DFT results

Cs4O12SrU3 in Im-3m was studied in r2SCAN with spin–orbit coupling, where its r2SCAN band gap with spin-orbit coupling equals 1.55 eV. AgAuSe in Cc was studied in r2SCAN with spin–orbit coupling, where its r2SCAN band gap with spin-orbit coupling equals 1.17 eV.